Calculated properties

Within r2SCAN+rVV10, a short-circuited TiN(111)/ZnO(0001)/TiN(111) capacitor with a wurtzite film and Ti-terminated electrodes (t = 8 cation layers, B1 TiN strain-matched to the film, single-domain state) (remark: not checked against measurements; an interface reacted; carriers spilled into the film in r2SCAN+rVV10, so barriers and fields reflect a pinned band edge, not the interface) is found to have an out-of-plane zero-field polarization of the structure in the film's middle (counted from the layered hexagonal structure) of 86.5 μC/cm².